MS-B86bl run on Cu₃CrAs₂ (space group P-4m2, tetragonal) finished: energy of formation = -0.01 eV/atom
MS1 run on SnZn₆O₈ (space group Fm-3m, cubic) finished: energy of formation = -1.35 eV/atom
optB86b-vdW run on AuCs₄Br₃ (space group Cmmm, orthorhombic) (remark: doubtful: it includes the strain energy of another functional's geometry) finished: energy of formation = -1.61 eV/atom
r2SCAN+SOC run on 211 MAX phase AlHf₂C finished: energy of formation = -0.80 eV/atom
HSE06 run on Pb₃Sr₂BaS₆ (space group C2/m, monoclinic) finished: energy of formation = -1.43 eV/atom
PBEsol run on AlLiC (space group F-43m, cubic) (remark: doubtful: two programs disagree under PBEsol) finished: energy of formation = -0.13 eV/atom
r2SCAN run on Pb2Zn2SSe3 (space group Pm) (remark: doubtful: it relaxed to a cell whose proportions differ from the given one's by over 8%) finished: energy of formation = -0.60 eV/atom
r2SCAN run on FeCr₃V₄ (space group C2, monoclinic) finished: energy of formation = 0.03 eV/atom